{"compound": "MgTlBiCl6", "space_group": "P312", "system": "-1.2% biaxial strain in the (11-20) plane", "method": "GGA-PBEsol", "volume [Å³ per atom]": 30.0}
{"compound": "Ta3MoCo2", "space_group": "Fmm2", "method": "GGA-PBEsol", "electron-phonon coupling constant λ": 0.493, "electrons' mean free path at 300 K [nm]": 2.868}
{"compound": "Rb5AgO2Te", "space_group": "P4/mmm", "method": "GAM", "mean electron mass [electron masses]": 0.45}
{"compound": "hexagonal KAcTe2", "space_group": "P63/mmc", "method": "PET-MAD-S 1.6 (machine-learned potential)", "energy of formation [eV per atom]": -1.73}